First-principles data

Y2AgGa [P4/mmm, #123]
functional: MS2
density of states within about 0.2 eV of the Fermi energy: 0.642 states/eV per atom
mean magnitude of the group velocity on the Fermi surface: 3.884 10⁵ m/s

MgZr2In [Fm-3m, #225]
functional: HSE06
density of states within about 0.2 eV of the Fermi energy: 0.604 states/eV per atom
mean magnitude of the group velocity on the Fermi surface: 3.770 10⁵ m/s

LaZnGe [P4/nmm, #129]
functional: WC
density of states within about 0.2 eV of the Fermi energy: 0.959 states/eV per atom

ScPtCu2 [P4/mmm, #123], at 10 GPa
functional: mBEEF
density of states within about 0.2 eV of the Fermi energy: 0.557 states/eV per atom
mean magnitude of the group velocity on the Fermi surface: 4.588 10⁵ m/s

Hf5CN4 [I4/m], at 6 GPa
functional: r²SCAN
density of states within about 0.2 eV of the Fermi energy: 0.254 states/eV per atom

ZrTiV4 [F-43m, #216]
functional: mBEEF
density of states within about 0.2 eV of the Fermi energy: 2.025 states/eV per atom

MnCo3Ga4 [P4/mmm], +3% uniaxial strain along [001]
functional: r²SCAN
density of states within about 0.2 eV of the Fermi energy: 0.504 states/eV per atom
spin polarization near EF: 13.51 %
maximum local spin moment: 3.283 μB
total energy per atom referenced to zero strain: 5.380 meV/atom
applied uniaxial stress (σ > 0 for tension): -0.613 GPa

Pt2Sn [I4/mmm, #139]
functional: HSE06
density of states within about 0.2 eV of the Fermi energy: 0.287 states/eV per atom
mean magnitude of the group velocity on the Fermi surface: 12.40 10⁵ m/s

Si4C3Ge [P-43m, #215], +3% biaxial strain in the (001) plane, other dimensions held
functional: PBEsol
remark: doubtful: the k-mesh, or the interpolation on it, may be too coarse
density of states within about 0.2 eV of the Fermi energy: 0.138 states/eV per atom

Nb2Te [P4/nmm, #129]
functional: r²SCAN+D3(BJ)
density of states within about 0.2 eV of the Fermi energy: 0.682 states/eV per atom

Fe2CoPtNi2 [P4mm, #99], -2.4% biaxial strain in the (110) plane, other dimensions held
functional: PBEsol
density of states within about 0.2 eV of the Fermi energy: 1.002 states/eV per atom
spin polarization near EF: -51.73 %
maximum local spin moment: 2.630 μB
total energy per atom referenced to zero strain: 21.84 meV/atom
average in-plane stress (σxx + σyy)/2 (tensile > 0): -13.35 GPa

W2CuPd3 [Pmm2, #25]
functional: LDA
density of states within about 0.2 eV of the Fermi energy: 0.564 states/eV per atom

Zr3Cu4Si2 [P-62m, #189], on the lattice of Zr3Cu4Ge2
functional: HISS
density of states within about 0.2 eV of the Fermi energy: 0.308 states/eV per atom

La2Ag2Al [Immm, #71]
functional: PBEsol+SOC
density of states within about 0.2 eV of the Fermi energy: 1.032 states/eV per atom

Ir4PtAl5 [P4/mmm, #123]
functional: HSEsol
density of states within about 0.2 eV of the Fermi energy: 0.117 states/eV per atom

A15 Ta3Au [Pm-3n], +1% uniaxial strain along [001]
functional: PBEsol+SOC
density of states within about 0.2 eV of the Fermi energy: 1.361 states/eV per atom

corundum vanadium sesquioxide [R-3c, #167], -1% biaxial strain in the (10-10) plane
functional: optB88-vdW+U
density of states within about 0.2 eV of the Fermi energy: 0.151 states/eV per atom
spin polarization near EF: 100 %
maximum local spin moment: 1.922 μB
measured: unstrained V2O3 (R-3c): ordered moment 1.2 μB (for V)

MoP (molybdenum phosphide) [Cmcm, #63]
functional: PBEsol
density of states within about 0.2 eV of the Fermi energy: 0.614 states/eV per atom
mean magnitude of the group velocity on the Fermi surface: 5.097 10⁵ m/s

Ba2CuO3 [Immm, #71], -1.5% biaxial strain in the (001) plane
functional: PBEsol
density of states within about 0.2 eV of the Fermi energy: 0.116 states/eV per atom
total energy per atom referenced to zero strain: 3.841 meV/atom
average in-plane stress (σxx + σyy)/2 (tensile > 0): -2.554 GPa

SrMg2Pb2 [I4/mmm, #139]
functional: PBEsol
remark: doubtful
density of states within about 0.2 eV of the Fermi energy: 0.436 states/eV per atom

Nb4AsP3 [C2, #5], -0.75% biaxial strain in the (001) plane
functional: HSE12s
density of states within about 0.2 eV of the Fermi energy: 0.081 states/eV per atom
total energy per atom referenced to zero strain: 2.655 meV/atom
average in-plane stress (σxx + σyy)/2 (tensile > 0): -3.653 GPa

In4NP2Sb [P3m1, #156]
functional: TM
density of states within about 0.2 eV of the Fermi energy: 0.123 states/eV per atom

Sc4BS3 [Cmmm, #65]
functional: r²SCAN
density of states within about 0.2 eV of the Fermi energy: 0.247 states/eV per atom

VMo4 [R-3m, #166]
functional: vdW-DF
density of states within about 0.2 eV of the Fermi energy: 0.547 states/eV per atom